## La2Y2PTeSe2 [Pm], (1,1) superlattice
r2SCAN meta-GGA results
La–neighbour distance averaged over the 6 closest atoms: 3.090 Å
Y–neighbour distance averaged over the 6 closest atoms: 2.946 Å